Simulation summary

We ran DFT-PBEsol on ordered Cd₀.₂Hg₀.₈S₀.₂Se₀.₈ (Imm2, #44) and found that its formation energy is -0.27 eV atom⁻¹. We ran hybrid DFT (HSE06) on AgHg₂TlS₄ (I4̄2m, #121) and found that its formation energy is -0.24 eV atom⁻¹. We ran DFT (r2SCAN) on Be2Mg4TeSe2S3 (Cm) and found that its formation energy is -1.18 eV atom⁻¹. We ran DFT (r2SCAN) on LaLu₇Si₈O₂₈ (P1, #1) and found that its formation energy is -3.46 eV atom⁻¹.